harmonic transition-state theory on RPBE//rev-vdW-DF2 predicts that cyclo[CH(O)CHCHCHCH](ads) + O(ads) → cyclo[CCHCH(O)CHCH](ads) + OH(ads) on Ru(10-11) has a log10 of the forward rate constant in s⁻¹ at 200 °C, per site at unit coverages of -3.1, a log10 of the forward rate constant in s⁻¹ at 300 °C, per site at unit coverages of -0.2, a log10 of the forward rate constant in s⁻¹ at 400 °C, per site at unit coverages of 1.8 and a log10(k_rev/s⁻¹) at 300 °C, per site at unit coverages of 3.9.
harmonic transition-state theory on optB88-vdW//rev-vdW-DF2 predicts that the conversion of adsorbed CH₃C(C)CH₂ and adsorbed oxygen into adsorbed CH₃C(C)CH and adsorbed OH on Mo(110) (remark: the same calculation in rev-vdW-DF2 missed its lab check on barriers) has a log10 of the forward rate constant in s⁻¹ at 200 °C, per site at unit coverages of 0.0, a log10 of the forward rate constant in s⁻¹ at 300 °C, per site at unit coverages of 2.3, a log10 of the forward rate constant in s⁻¹ at 400 °C, per site at unit coverages of 3.9 and a log10(k_rev/s⁻¹) at 300 °C, per site at unit coverages of 7.3.
harmonic transition-state theory on optB88-vdW//rev-vdW-DF2 gives the conversion of adsorbed CHCHCHC and adsorbed oxygen into adsorbed CCHCHC and adsorbed OH on Rh(211) (remark: the same calculation in rev-vdW-DF2 missed its lab check on barriers) a log10 of the forward rate constant in s⁻¹ at 200 °C, per site at unit coverages of 1.3, a log10 of the forward rate constant in s⁻¹ at 300 °C, per site at unit coverages of 3.3, a log10 of the forward rate constant in s⁻¹ at 400 °C, per site at unit coverages of 4.8 and a log10(k_rev/s⁻¹) at 300 °C, per site at unit coverages of 2.0.
harmonic transition-state theory on RPBE//rev-vdW-DF2 gives the elementary step SiCl₃OH* + * → SiCl₃* + OH* on tetragonal MoSi₂(112) with Si termination (remark: the reactant is unbound in this method, so this means little) a log10 of the forward rate constant in s⁻¹ at 200 °C of 0.5, a log10 of the forward rate constant in s⁻¹ at 300 °C of 2.4 and a log10 of the forward rate constant in s⁻¹ at 400 °C of 3.8.